Within SCAN, ScYAl2O6 (R32) is found to have a reciprocal of the direction-averaged inverse hole effective mass of 0.949 m0.
Within PBEsol, LiGaO2 (P4_12_12) is found to have a reciprocal of the direction-averaged inverse hole effective mass of 1.681 m0.
Within GFN1-xTB (tight binding), Mo4S5Se3 (P3m1) (remark: doubtful: it relaxed to a cell whose proportions differ from the given one's by over 8%) is found to have a reciprocal of the direction-averaged inverse hole effective mass of 1.111 m0.
trigonal Se (P3_121) was studied in LDA, where its reciprocal of the direction-averaged inverse hole effective mass equals 0.361 m0. In experiments on it, the hole mass is 1.4 m_e (trigonal, density-of-states).
Within LDA, CsCuSe2 (Cmcm) is found to have a reciprocal of the direction-averaged inverse hole effective mass of 1.770 m0.
InGa3Al2N6 (P3m1) (+2% biaxial strain parallel to (11-20)) was studied in PBEsol, where its reciprocal of the direction-averaged inverse hole effective mass equals 0.624 m0, its energy relative to the unstrained structure equals 10.32 meV per atom and its mean in-plane stress (negative in compression) equals 7.106 GPa.
CsKTeCl6 (F-43m) (+1.5% biaxial strain parallel to (111)) was studied in vdW-DF-C09, where its reciprocal of the direction-averaged inverse hole effective mass equals 1.611 m0, its energy relative to the unstrained structure equals 1.745 meV per atom and its mean in-plane stress (negative in compression) equals 0.635 GPa.
Within r2SCAN, Al2TaVO8 (P2) (remark: doubtful) is found to have a reciprocal of the direction-averaged inverse hole effective mass of 1.273 m0.
In3AlO6 (Cm) was studied in r²SCAN+D3(BJ)-ATM, where its reciprocal of the direction-averaged inverse hole effective mass equals 1.467 m0.
Within PBEsol, Li2TaNbO6 (R3) (under 4.5 GPa) is found to have a reciprocal of the direction-averaged inverse hole effective mass of 2.224 m0.
Within LDA, a 2D sheet of Sn2GeSe6 (ε_biax = +6% in plane) is found to have a reciprocal of the direction-averaged inverse hole effective mass of 0.377 m0, an energy relative to the unstrained structure of 68.81 meV per atom and a mean in-plane 2D stress (positive = tensile) of 4.092 N/m.
Na3TlF6 (Fm-3m) was studied in AM05 (remark: doubtful), where its reciprocal of the direction-averaged inverse hole effective mass equals 9.123 m0.
Within LDA, Mg2Sb2O5 (P-3m1) is found to have a reciprocal of the direction-averaged inverse hole effective mass of 1.539 m0.
Within PBEsol, 15R-SiC (+1% biaxial strain parallel to (0001)) is found to have a reciprocal of the direction-averaged inverse hole effective mass of 0.537 m0, an energy relative to the unstrained structure of 3.763 meV per atom and a mean in-plane stress (negative in compression) of 5.728 GPa. In the lab, unstrained SiC (4H, P63mc) shows a hole mass of 1 m_e (300 K).
InCu7O4 (P2/m) (+1.5% biaxial strain parallel to (100)) was studied in PBE+U, where its reciprocal of the direction-averaged inverse hole effective mass equals 0.862 m0.
Within r²SCAN+D3(BJ), Sb4S3Se3 (P21/m) is found to have a reciprocal of the direction-averaged inverse hole effective mass of 0.833 m0.
Within PBE, Zn2SSe (P-4m2) (+1.5% biaxial strain in the (001) plane, other dimensions held) is found to have a reciprocal of the direction-averaged inverse hole effective mass of 0.280 m0, an energy relative to the unstrained structure of 3.654 meV per atom and a mean in-plane stress (negative in compression) of 1.950 GPa.
RbYF4 (R-3m) was studied in PBE (remark: doubtful), where its reciprocal of the direction-averaged inverse hole effective mass equals 5.061 m0.
Within revPBE, tetragonal BaTiO3 (P4mm) (remark: doubtful) is found to have a reciprocal of the direction-averaged inverse hole effective mass of 1.180 m0.
BaSr2MgSn2O8 (P-3m1) was studied in r2SCAN (remark: doubtful), where its reciprocal of the direction-averaged inverse hole effective mass equals 1.981 m0.
Ti3SiO8 (C2/m) (fixed Ge3SiO8 cell) was studied in PBEsol, where its reciprocal of the direction-averaged inverse hole effective mass equals 2.012 m0.
Within PBEsol, Na2H3CO4F (P2_1/m) (+1% biaxial strain parallel to (010)) (remark: doubtful) is found to have a reciprocal of the direction-averaged inverse hole effective mass of 5.607 m0.
Within PBE, HfZr2TiO8 (P-42m) (+1.5% biaxial strain parallel to (001)) (remark: doubtful) is found to have a reciprocal of the direction-averaged inverse hole effective mass of 1.691 m0.
pretulite (ScPO4) (-0.75% strain applied along the [110] axis) was studied in PBEsol (remark: doubtful), where its reciprocal of the direction-averaged inverse hole effective mass equals 2.405 m0.